First-principles data

Task: estimate the r²SCAN result for a neutral Sb vacancy in Rb5AgSb2 (R-3m) (32-atom cell, from the pure elements).
Answer: formation energy 3.46 eV